YLuO3 (R3c) (+0.75% uniaxial strain along [11-20]) was studied in PET-MAD-S 1.6+D3(BJ) (machine-learned potential), where its energy difference ΔE with respect to the unstrained lattice equals 0.468 meV atom⁻¹ and its uniaxial normal stress (compression negative) equals 1.448 GPa.